Simulation summary

CdSbP [C2, monoclinic], free carriers (electrons) by HSE06 with spin–orbit coupling -> Seebeck coefficient at 900 K and a carrier concentration of 1e+18 cm⁻³ -276 uV/K, Seebeck coefficient at 900 K and a carrier concentration of 1e+19 cm⁻³ -324 uV/K, Seebeck coefficient at 900 K and a carrier concentration of 1e+20 cm⁻³ -158 uV/K
BaMgSiS4 [P21/m], holes by r2SCAN with spin–orbit coupling -> Seebeck coefficient at 900 K and a carrier concentration of 1e+18 cm⁻³ 716 uV/K, Seebeck coefficient at 900 K and a carrier concentration of 1e+19 cm⁻³ 518 uV/K, Seebeck coefficient at 900 K and a carrier concentration of 1e+20 cm⁻³ 320 uV/K, Seebeck coefficient at 900 K and a carrier concentration of 1e+21 cm⁻³ 118 uV/K
AgMgF3 [R-3c, rhombohedral], valence-band holes by HSE06 with spin–orbit coupling (remark: The holes are so heavy that they may hop rather than move in bands, which the calculation assumes) -> Seebeck coefficient at 900 K and a carrier concentration of 1e+18 cm⁻³ 949 uV/K, Seebeck coefficient at 900 K and a carrier concentration of 1e+19 cm⁻³ 751 uV/K, Seebeck coefficient at 900 K and a carrier concentration of 1e+20 cm⁻³ 552 uV/K, Seebeck coefficient at 900 K and a carrier concentration of 1e+21 cm⁻³ 354 uV/K
Mg3CdO4 [Pmmm], electrons by r2SCAN with spin–orbit coupling -> Seebeck coefficient at 900 K and a carrier concentration of 1e+18 cm⁻³ -490 uV/K, Seebeck coefficient at 900 K and a carrier concentration of 1e+19 cm⁻³ -295 uV/K, Seebeck coefficient at 900 K and a carrier concentration of 1e+20 cm⁻³ -123 uV/K
Sr2MoO5 [P1, triclinic], free carriers (electrons) by r2SCAN with spin–orbit coupling -> Seebeck coefficient at 900 K and a carrier concentration of 1e+18 cm⁻³ -823 uV/K, Seebeck coefficient at 900 K and a carrier concentration of 1e+19 cm⁻³ -624 uV/K, Seebeck coefficient at 900 K and a carrier concentration of 1e+20 cm⁻³ -426 uV/K, Seebeck coefficient at 900 K and a carrier concentration of 1e+21 cm⁻³ -230 uV/K
LaAsS [Pnma, orthorhombic], free carriers (electrons) by HSE06 with spin–orbit coupling -> Seebeck coefficient at 900 K and a carrier concentration of 1e+18 cm⁻³ -34 uV/K, Seebeck coefficient at 900 K and a carrier concentration of 1e+19 cm⁻³ -73 uV/K, Seebeck coefficient at 900 K and a carrier concentration of 1e+20 cm⁻³ -113 uV/K
SnNb3S6 [P6_3/mcm, hexagonal], valence-band holes by HSE06 with spin–orbit coupling -> Seebeck coefficient at 900 K and a carrier concentration of 1e+18 cm⁻³ 32 uV/K, Seebeck coefficient at 900 K and a carrier concentration of 1e+19 cm⁻³ 32 uV/K, Seebeck coefficient at 900 K and a carrier concentration of 1e+20 cm⁻³ 31 uV/K, Seebeck coefficient at 900 K and a carrier concentration of 1e+21 cm⁻³ 25 uV/K
Nb5Ga13 [Cmmm], holes by HSE06 with spin–orbit coupling -> Seebeck coefficient at 900 K and a carrier concentration of 1e+18 cm⁻³ 27 uV/K, Seebeck coefficient at 900 K and a carrier concentration of 1e+19 cm⁻³ 27 uV/K, Seebeck coefficient at 900 K and a carrier concentration of 1e+20 cm⁻³ 27 uV/K, Seebeck coefficient at 900 K and a carrier concentration of 1e+21 cm⁻³ 25 uV/K
Sb2S3 [C2/m], electrons by r2SCAN with spin–orbit coupling -> Seebeck coefficient at 900 K and a carrier concentration of 1e+18 cm⁻³ -592 uV/K, Seebeck coefficient at 900 K and a carrier concentration of 1e+19 cm⁻³ -398 uV/K, Seebeck coefficient at 900 K and a carrier concentration of 1e+20 cm⁻³ -212 uV/K, Seebeck coefficient at 900 K and a carrier concentration of 1e+21 cm⁻³ -65 uV/K
KPd2O3 [R-3m], electrons by r2SCAN with spin–orbit coupling (remark: The undoped crystal's own electrons and holes change the coefficient by 10 μV/K or more up to 10¹⁹ per cm³ at 600 K and up to 10²⁰ at 900 K, and the second set's often at heavier doping and lower temperature too. Those values, of which some even have their sign reversed, hang on the gap, and on giving electrons and holes the same relaxation time. r2SCAN usually makes a gap too narrow. HSE06 gives these bands a gap of 1.71 eV) -> Seebeck coefficient at 900 K and a carrier concentration of 1e+18 cm⁻³ 130 uV/K, Seebeck coefficient at 900 K and a carrier concentration of 1e+19 cm⁻³ 104 uV/K, Seebeck coefficient at 900 K and a carrier concentration of 1e+20 cm⁻³ -155 uV/K, Seebeck coefficient at 900 K and a carrier concentration of 1e+21 cm⁻³ -229 uV/K
Cu2BeGeTe4 [I-4, tetragonal], valence-band holes by HSE06 with spin–orbit coupling -> Seebeck coefficient at 900 K and a carrier concentration of 1e+18 cm⁻³ 71 uV/K, Seebeck coefficient at 900 K and a carrier concentration of 1e+19 cm⁻³ 340 uV/K, Seebeck coefficient at 900 K and a carrier concentration of 1e+20 cm⁻³ 207 uV/K, Seebeck coefficient at 900 K and a carrier concentration of 1e+21 cm⁻³ 83 uV/K
C10H26IKN2O6 [P-1], holes by HSE06 with spin–orbit coupling (remark: The holes are so heavy that they may hop rather than move in bands, which the calculation assumes) -> Seebeck coefficient at 900 K and a carrier concentration of 1e+18 cm⁻³ 782 uV/K, Seebeck coefficient at 900 K and a carrier concentration of 1e+19 cm⁻³ 583 uV/K, Seebeck coefficient at 900 K and a carrier concentration of 1e+20 cm⁻³ 384 uV/K, Seebeck coefficient at 900 K and a carrier concentration of 1e+21 cm⁻³ 179 uV/K
Cu2GaAlS4 [I-42m, tetragonal], free carriers (electrons) by r2SCAN with spin–orbit coupling -> Seebeck coefficient at 900 K and a carrier concentration of 1e+18 cm⁻³ -493 uV/K, Seebeck coefficient at 900 K and a carrier concentration of 1e+19 cm⁻³ -302 uV/K, Seebeck coefficient at 900 K and a carrier concentration of 1e+20 cm⁻³ -160 uV/K
ThCN [C2/m, monoclinic], free carriers (electrons) by r2SCAN with spin–orbit coupling -> Seebeck coefficient at 900 K and a carrier concentration of 1e+18 cm⁻³ -756 uV/K, Seebeck coefficient at 900 K and a carrier concentration of 1e+19 cm⁻³ -562 uV/K, Seebeck coefficient at 900 K and a carrier concentration of 1e+20 cm⁻³ -363 uV/K, Seebeck coefficient at 900 K and a carrier concentration of 1e+21 cm⁻³ -166 uV/K
K2Ni3S4 [Fddd], holes by r2SCAN with spin–orbit coupling (remark: The undoped crystal's own electrons and holes change the coefficient by 10 μV/K or more up to 10¹⁸ per cm³ at 600 K and up to 10¹⁹ at 900 K, and the second set's often at heavier doping and lower temperature too. Those values, of which some even have their sign reversed, hang on the gap, and on giving electrons and holes the same relaxation time. r2SCAN usually makes a gap too narrow. HSE06 gives these bands a gap of 2.20 eV) -> Seebeck coefficient at 900 K and a carrier concentration of 1e+18 cm⁻³ -273 uV/K, Seebeck coefficient at 900 K and a carrier concentration of 1e+19 cm⁻³ 299 uV/K, Seebeck coefficient at 900 K and a carrier concentration of 1e+20 cm⁻³ 384 uV/K, Seebeck coefficient at 900 K and a carrier concentration of 1e+21 cm⁻³ 189 uV/K
rocksalt RbI [Fm-3m, cubic], free carriers (electrons) by r2SCAN with spin–orbit coupling -> Seebeck coefficient at 900 K and a carrier concentration of 1e+18 cm⁻³ -500 uV/K, Seebeck coefficient at 900 K and a carrier concentration of 1e+19 cm⁻³ -305 uV/K, Seebeck coefficient at 900 K and a carrier concentration of 1e+20 cm⁻³ -132 uV/K
CuAlCl4 [P-42c], electrons by HSE06 with spin–orbit coupling -> Seebeck coefficient at 900 K and a carrier concentration of 1e+18 cm⁻³ -524 uV/K, Seebeck coefficient at 900 K and a carrier concentration of 1e+19 cm⁻³ -328 uV/K, Seebeck coefficient at 900 K and a carrier concentration of 1e+20 cm⁻³ -149 uV/K
HfZrO4 [P4/nbm, tetragonal], valence-band holes by HSE06 with spin–orbit coupling -> Seebeck coefficient at 900 K and a carrier concentration of 1e+18 cm⁻³ 918 uV/K, Seebeck coefficient at 900 K and a carrier concentration of 1e+19 cm⁻³ 720 uV/K, Seebeck coefficient at 900 K and a carrier concentration of 1e+20 cm⁻³ 522 uV/K, Seebeck coefficient at 900 K and a carrier concentration of 1e+21 cm⁻³ 323 uV/K
Ba4Nb2O9 [P-3m1, trigonal], valence-band holes by r2SCAN with spin–orbit coupling -> Seebeck coefficient at 900 K and a carrier concentration of 1e+18 cm⁻³ 847 uV/K, Seebeck coefficient at 900 K and a carrier concentration of 1e+19 cm⁻³ 649 uV/K, Seebeck coefficient at 900 K and a carrier concentration of 1e+20 cm⁻³ 451 uV/K, Seebeck coefficient at 900 K and a carrier concentration of 1e+21 cm⁻³ 255 uV/K
Sc2S3 [C2/m, monoclinic], valence-band holes by HSE06 with spin–orbit coupling -> Seebeck coefficient at 900 K and a carrier concentration of 1e+18 cm⁻³ 678 uV/K, Seebeck coefficient at 900 K and a carrier concentration of 1e+19 cm⁻³ 480 uV/K, Seebeck coefficient at 900 K and a carrier concentration of 1e+20 cm⁻³ 289 uV/K, Seebeck coefficient at 900 K and a carrier concentration of 1e+21 cm⁻³ 128 uV/K
CuC3N3H4Br [P-1, triclinic], valence-band holes by HSE06 with spin–orbit coupling (remark: The holes are so heavy that they may hop rather than move in bands, which the calculation assumes) -> Seebeck coefficient at 900 K and a carrier concentration of 1e+18 cm⁻³ 797 uV/K, Seebeck coefficient at 900 K and a carrier concentration of 1e+19 cm⁻³ 599 uV/K, Seebeck coefficient at 900 K and a carrier concentration of 1e+20 cm⁻³ 400 uV/K, Seebeck coefficient at 900 K and a carrier concentration of 1e+21 cm⁻³ 200 uV/K
Ca2ZnO3 [Cmc2_1, orthorhombic], valence-band holes by HSE06 with spin–orbit coupling -> Seebeck coefficient at 900 K and a carrier concentration of 1e+18 cm⁻³ 831 uV/K, Seebeck coefficient at 900 K and a carrier concentration of 1e+19 cm⁻³ 632 uV/K, Seebeck coefficient at 900 K and a carrier concentration of 1e+20 cm⁻³ 434 uV/K, Seebeck coefficient at 900 K and a carrier concentration of 1e+21 cm⁻³ 233 uV/K
KAs4O6Cl [P6/mmm], holes by HSE06 with spin–orbit coupling -> Seebeck coefficient at 900 K and a carrier concentration of 1e+18 cm⁻³ 786 uV/K, Seebeck coefficient at 900 K and a carrier concentration of 1e+19 cm⁻³ 588 uV/K, Seebeck coefficient at 900 K and a carrier concentration of 1e+20 cm⁻³ 390 uV/K, Seebeck coefficient at 900 K and a carrier concentration of 1e+21 cm⁻³ 192 uV/K
Ag2SeO3 [P21/c], holes by r2SCAN with spin–orbit coupling -> Seebeck coefficient at 900 K and a carrier concentration of 1e+18 cm⁻³ 848 uV/K, Seebeck coefficient at 900 K and a carrier concentration of 1e+19 cm⁻³ 649 uV/K, Seebeck coefficient at 900 K and a carrier concentration of 1e+20 cm⁻³ 451 uV/K, Seebeck coefficient at 900 K and a carrier concentration of 1e+21 cm⁻³ 254 uV/K
InGa2As3 [Cc, monoclinic], valence-band holes by r2SCAN with spin–orbit coupling (remark: The undoped crystal's own electrons and holes change the coefficient by 10 μV/K or more up to 10¹⁸ per cm³ at 900 K, and the second set's often at heavier doping and lower temperature too. Those values hang on the gap, and on giving electrons and holes the same relaxation time. r2SCAN usually makes a gap too narrow. HSE06 gives these bands a gap of 0.91 eV) -> Seebeck coefficient at 900 K and a carrier concentration of 1e+18 cm⁻³ 216 uV/K, Seebeck coefficient at 900 K and a carrier concentration of 1e+19 cm⁻³ 421 uV/K, Seebeck coefficient at 900 K and a carrier concentration of 1e+20 cm⁻³ 243 uV/K, Seebeck coefficient at 900 K and a carrier concentration of 1e+21 cm⁻³ 104 uV/K
brookite TiO2, valence-band holes by HSE06 with spin–orbit coupling -> Seebeck coefficient at 900 K and a carrier concentration of 1e+18 cm⁻³ 807 uV/K, Seebeck coefficient at 900 K and a carrier concentration of 1e+19 cm⁻³ 608 uV/K, Seebeck coefficient at 900 K and a carrier concentration of 1e+20 cm⁻³ 412 uV/K, Seebeck coefficient at 900 K and a carrier concentration of 1e+21 cm⁻³ 228 uV/K
Na4SnS4 [P-42_1c, tetragonal], free carriers (electrons) by HSE06 with spin–orbit coupling -> Seebeck coefficient at 900 K and a carrier concentration of 1e+18 cm⁻³ -497 uV/K, Seebeck coefficient at 900 K and a carrier concentration of 1e+19 cm⁻³ -302 uV/K, Seebeck coefficient at 900 K and a carrier concentration of 1e+20 cm⁻³ -128 uV/K
Zn2NI [Pnma, orthorhombic], valence-band holes by HSE06 with spin–orbit coupling -> Seebeck coefficient at 900 K and a carrier concentration of 1e+18 cm⁻³ 799 uV/K, Seebeck coefficient at 900 K and a carrier concentration of 1e+19 cm⁻³ 600 uV/K, Seebeck coefficient at 900 K and a carrier concentration of 1e+20 cm⁻³ 403 uV/K, Seebeck coefficient at 900 K and a carrier concentration of 1e+21 cm⁻³ 209 uV/K
ScTaS4 [P2/m, monoclinic], free carriers (electrons) by r2SCAN with spin–orbit coupling (remark: The undoped crystal's own electrons and holes change the coefficient by 10 μV/K or more up to 10¹⁹ per cm³ at 600 K and up to 10²⁰ at 900 K, and the second set's often at heavier doping and lower temperature too. Those values hang on the gap, and on giving electrons and holes the same relaxation time. r2SCAN usually makes a gap too narrow. HSE06 gives these bands a gap of 0.70 eV) -> Seebeck coefficient at 900 K and a carrier concentration of 1e+18 cm⁻³ -56 uV/K, Seebeck coefficient at 900 K and a carrier concentration of 1e+19 cm⁻³ -93 uV/K, Seebeck coefficient at 900 K and a carrier concentration of 1e+20 cm⁻³ -232 uV/K, Seebeck coefficient at 900 K and a carrier concentration of 1e+21 cm⁻³ -93 uV/K
Ba2AlTe4 [P2_1/m, monoclinic], free carriers (electrons) by HSE06 with spin–orbit coupling -> Seebeck coefficient at 900 K and a carrier concentration of 1e+18 cm⁻³ 1 uV/K, Seebeck coefficient at 900 K and a carrier concentration of 1e+19 cm⁻³ 1 uV/K, Seebeck coefficient at 900 K and a carrier concentration of 1e+20 cm⁻³ 1 uV/K, Seebeck coefficient at 900 K and a carrier concentration of 1e+21 cm⁻³ 6 uV/K
GaTe [R-3m, rhombohedral], free carriers (electrons) by r2SCAN with spin–orbit coupling (remark: The undoped crystal's own electrons and holes change the coefficient by 10 μV/K or more up to 10¹⁸ per cm³ at 600 K and up to 10¹⁹ at 900 K, and the second set's often at heavier doping and lower temperature too. Those values hang on the gap, and on giving electrons and holes the same relaxation time. r2SCAN usually makes a gap too narrow. HSE06 gives these bands a gap of 0.70 eV) -> Seebeck coefficient at 900 K and a carrier concentration of 1e+18 cm⁻³ -102 uV/K, Seebeck coefficient at 900 K and a carrier concentration of 1e+19 cm⁻³ -277 uV/K, Seebeck coefficient at 900 K and a carrier concentration of 1e+20 cm⁻³ -183 uV/K
Ba2TiSe3S [Immm], electrons by HSE06 with spin–orbit coupling -> Seebeck coefficient at 900 K and a carrier concentration of 1e+18 cm⁻³ -129 uV/K, Seebeck coefficient at 900 K and a carrier concentration of 1e+19 cm⁻³ -185 uV/K, Seebeck coefficient at 900 K and a carrier concentration of 1e+20 cm⁻³ -132 uV/K